DFT results

crystal, symmetry, method, remark, formation enthalpy [eV atom⁻¹], lab value
ordered Ga₀.₅Al₀.₅N, "Ima2, #46", PBE+D3(BJ), doubtful: it includes the strain energy of another functional's geometry, -0.94, -
MgCd2ZnS4, P3m1, DFT-PBEsol, -, -0.85, -
Al₃B₅N₈, "Pmm2, #25", DFT-r2SCAN, doubtful: it includes the strain energy of another functional's geometry, -1.02, -
CrMnS₄, "Cmmm, #65", DFT-PBE, not the ground state, -0.39, -
ordered In₀.₅Ga₀.₅S, "P3m1, #156", r²SCAN+D3(BJ), -, -0.75, -
YNi2B2, C2/c, DFT-PBE, -, -0.57, -
Sc₂Ge₂Se₅, "P-3m1, #164", LAK, doubtful: it includes the strain energy of another functional's geometry, -0.98, -
aluminum nitride, -, PET-OMat-S (machine-learned potential), -, -1.47, "formation enthalpy = -318.4 kJ/mol, or -1.65 eV/atom (wurtzite, 300 K)"
Li₂TaNbO₆, "Pmm2, #25", DFT-PBE, doubtful: it includes the strain energy of another functional's geometry, -2.58, -
ScHg₂SbO₆, "Fm-3m, #225", DFT-PBEsol, -, -1.32, -
SrNb2C2, P2/m, DFT-PBEsol, -, 0.10, -
TaBiV₂O₁₀, "Pm, #6", DFT (LDA), -, -2.27, -